Simulation summary

otherwise hydrogen-covered silicon (110) face, band of the Si-H stretch of SiH bonded to three Si (2 modes per cell) at the reacting site before the step SiH2CH3* → SiH* + CH4(g) (at two bonded surface atoms (Si-SiH2CH3 and Si-H)), 1.3 nm² supercell by DFT-PBEsol -> harmonic wavenumber (intensity-weighted mean) 2083 cm-1